DFT results

formula, space group, system, theory, remark, maximum zone-center phonon frequency (no LO-TO splitting) [cm⁻¹]
Ba3AlO4F, I4/mcm, -, PBEsol, without LO-TO splitting, 686
ordered Mg0.5Hg0.5Se, I-42d, +2% axial strain in the [001] direction, PET-OMat-S (machine-learned potential), without LO-TO splitting, 273
magnesium tantalum niobium nitride Mg4TaNbN6, Cm, "+2.4% biaxial strain parallel to (100), zero out-of-plane strain", PBEsol, without LO-TO splitting, 816
SrYB2O6, R-3, -, MACE-MPA-0 (machine-learned potential), without LO-TO splitting, 1084